{"formula": "Fe2IrAl3", "sg": "P4/mmm", "xc": "DFT-r2SCAN", "net magnetic moment μ [μ_B/atom]": 0.00}
{"formula": "trigonal NpPdCaO6", "sg": "P-31c", "xc": "DFT-r2SCAN", "net magnetic moment μ [μ_B/atom]": 0.11}
{"formula": "BaMoF7", "sg": "P21/c", "xc": "r2SCAN+U", "net magnetic moment μ [μ_B/atom]": 0.11}
{"formula": "RbCd(SO4)2", "sg": "P-3", "xc": "DFT-r2SCAN", "net magnetic moment μ [μ_B/atom]": 0.08}